| Compound | Space group | Case | Functional | Remark | Result |
|---|---|---|---|---|---|
| Ta5Ru | - | (010) film, about 14 Å thick ({110} on the underlying cubic axes), with Hf for the outermost Ta | AM05 | - | workfunction 3.98 eV |
| Ni1 Zn5 | Amm2 | - | HSE | - | calculated band gap Eg 0.00 eV |
| (010)-oriented Cu1 Ir1 Mg3 surface | Cmcm | 16.4 Å film | r2SCAN+SOC | - | DOS within ~0.2 eV of EF 0.358 states/eV per atom |
| Bi1 I2 O2 Y1 | - | tellurium on the iodine site (TeI) (next to 1 Bi, 4 I, 4 O and 4 Y) in a sheet, 1 in 8 | r2SCAN+D3(BJ) | doubtful | workfunction 6.36 eV |
| NbV2 | Fd-3m | Ti substituting for Nb, 1 in 8 | optB88-vdW | - | DOS within ~0.4 eV of EF 1.341 states/eV per atom |
| Pb3SnSe2Te2 | Cm | (010) surface, 6.6 Å film | LDA | doubtful: it includes the strain energy of another functional's geometry | E_surf 0.52 J/m2 |
| Co2 Cu1 Te4 | I4₁/amd | antimony on the tellurium site (SbTe), 1 in 16 | HISS | - | DOS within ~0.4 eV of EF 0.232 states/eV per atom |
| Cu1 Pd3 Y4 | Pmm2 | scandium on the yttrium site (ScY) (next to 7 Pd), 1 in 16 | r²SCAN | - | DOS within ~0.4 eV of EF 0.653 states/eV per atom |
| (001)-oriented H4 N2 Sr1 surface | I4₁/amd | 13.6 Å film | PET-MAD-S 1.6 (machine-learned potential) | - | E_surf 0.41 J/m2 |
| ordered Ge₀.₅Si₂.₅C | P3m1 | - | HSE | - | calculated band gap Eg 0.00 eV |
| BiSb2Te4 | R-3m | neutral Te vacancy (6-fold site), 28-atom cell | rVV10 | - | DOS within ~0.4 eV of EF 0.277 states/eV per atom |
| O4 Ta1 Ti1 | P2₁/c | - | HSE | - | calculated band gap Eg 1.47 eV |